Simulation summary

| crystal | symmetry | case | method | remark | CBM effective mass [m0] | expt. |
|---|---|---|---|---|---|---|
| BaSrHf2O6 | P4/mmm | - | RPBE | - | 0.47 | - |
| SnHf2GeO8 | Cm, No. 8 | - | PBEsol+U | - | 0.45 | - |
| BaSrZr2O6 | P4/mmm | +1.6% uniaxial strain along [100] | GGA-PBEsol | doubtful: the result may have an error that comes from the set-up or the analysis | 0.49 | - |
| HfMgSc2O6 | R-3, No. 148 | at p = 3 GPa | r²SCAN | doubtful | 1.43 | - |
| cubic perovskite TiBaO3 | - | [110]–[001] shear strain: +3.6% | GGA-PBE | - | 0.60 | TiBaO3 (P4mm): electron mass = 6.5 m_e (n-type) |
| MnFeGa2F10 | C2/m | - | GGA-PBE | doubtful | 0.47 | - |
| cubic perovskite PbCsBr3 | - | - | LDA (VWN) | - | 0.20 | - |
| LiHZnP2O7 | P-1, No. 2 | - | GGA-PBE | - | 0.52 | - |
| ZnHfO3 | R3c | - | TPSS | - | 0.38 | - |
| ScSb3Se4Te2 | R3m, No. 160 | ε_[0001] = +2%, uniaxial | PBE+D3(BJ) | - | 0.16 | - |
| AlGaLa2O6 | R-3, No. 148 | - | WC | - | 1.86 | - |
| SnGeSiO6 | P2, No. 3 | - | GGA-PBEsol | - | 0.49 | - |